Calculated properties

PBE gives Te replacing P (site 3 of 5) in GaB₄P₅ (Cm) (1 out of 15) a lattice constant a of 11.24 Å, a length of lattice vector b of 3.355 Å, a cell parameter along the c axis of 8.311 Å, an average of the 4 shortest interatomic distances from the doping site of 2.282 Å and a relative change in volume per atom of 3.081 %. SCAN predicts that the ordered In₀.₈Al₀.₂P₀.₄As₀.₆ (100) surface (C2) (d_slab = 4.7 Å) has a computed E_gap of 0.00 eV.